Calculations on an H that isn't a hydroxyl's at interstitial H (charge 0; with a neutral H atom or a hole on O) in amorphous ternary oxide containing gallium and zinc in a mole ratio of 5 to 1 with r2SCAN (remark: a learned potential made the glass; such forms are almost never the stable ones) yield an isotropic ¹H hyperfine coupling (mean over 6 sites) of 1154 MHz, an isotropic ¹H hyperfine coupling (lowest of 6 sites) of 1068 MHz, an isotropic ¹H hyperfine coupling (highest of 6 sites) of 1252 MHz and a scatter (1σ) of the isotropic ¹H hyperfine coupling (over 6 sites) of 62 MHz. With DD-r²SCAN, we obtain for N<sub>O</sub>–v<sub>La</sub> in rhombohedral LaAlO<sub>3</sub> (most stable geometry for each charge state) (remark: its two charges lie on unlike sites or axes; not checked against measurements) a transition level above valence band (+1/-3) of 2.38 eV. With r²SCAN with HSE06 band edges, we obtain for the point defect Pt<sub>Al</sub> in monoclinic InAl<sub>7</sub>N<sub>8</sub> [Cm] (chemically ordered alloy, host site 2a with 4-fold N coordination, d<sub>avg</sub> = 1.91 Å, μ_Pt = -1.88 eV and μ_Al = -3.06 eV vs. the elements) (remark: not checked against measurements) a formation energy with Fermi level at valence band top (charge +2) of 4.12 eV, a formation energy with Fermi level at valence band top (charge +1) of 4.73 eV, a formation energy with Fermi level at valence band top (charge 0) of 6.25 eV, a formation energy with Fermi level at valence band top (charge -1) of 8.89 eV, a formation energy with Fermi level at valence band top (charge -2) of 12.19 eV and a formation energy with Fermi level in mid gap of 6.25 eV. With DD-RSH-CAM, we obtain for the point defect As<sub>O</sub> in ordered inverse spinel Zn<sub>2</sub>SnO<sub>4</sub> [P4<sub>1</sub>22] (8d lattice site, coordination shell of 3 zinc and 1 tin atoms, mean neighbour distance 2.04 Å) (remark: a lower state may be missing; this method missed its lab check on levels) a zero phonon line (hole capture at charge -1) of 3.98 eV, a relaxation energy (hole capture at charge -1) of 0.82 eV, a mean phonon energy (hole capture at charge -1) of 55 meV, a lower bound on the Huang Rhys factor (hole capture at charge -1) of 14.8, a classical barrier to nonradiative capture (hole capture at charge -1) of 3.05 eV and an emission peak if radiative (hole capture at charge -1) of 3.16 eV.